Computed values

r2SCAN meta-GGA gives Sb substituting for Se in BaYAgS2Se (Cmcm) (1 in 6) an a of 4.147 Å, a unit-cell parameter b of 14.19 Å, a lattice parameter c of 10.70 Å, an average distance from the dopant site to its 6 nearest neighbors of 3.004 Å and a per-atom volume change ΔV/V0 of 1.849 %.
HSE06 hybrid DFT predicts that Cd substituting for Ag (site 2 of 3) in Pt3Ag5 (P4/mmm) (1 in 20) (remark: doubtful) has an electronic DOS in a window of about ±0.4 eV centered on the Fermi energy of 0.518 states/eV per atom.